Computed values

compound & space group & system & functional & nearest-neighbour Co–Te distance, charge state 0 [Å] & magnitude of the Co displacement from its lattice site for defect charge 0 [Å] \\
\hline
zinc blende CdTe & F-43m & Cd-site Co (CoCd) & DD-RSH-CAM & 2.72 & 0.05 \\